Simulation summary

Q: What does HSE06 give for LaNiRuGe2 in No. 22?
A: The elastic constant C33 is 161.6 GPa, the elastic constant C44 is 91.58 GPa, the Poisson's ratio (Hill average) is 0.238, the longitudinal speed of sound in a polycrystal is 5.269 km/s, the transverse speed of sound in a polycrystal is 3.090 km/s and the elastic Debye temperature is 390.0 K.

Task: estimate the PBEsol result for CaMg4La5 in No. 123.
Answer: elastic constant C33 37.86 GPa, elastic constant C44 33.71 GPa, Poisson's ratio (Hill average) 0.252, longitudinal speed of sound in a polycrystal 3.620 km/s, transverse speed of sound in a polycrystal 2.086 km/s and elastic Debye temperature 218.5 K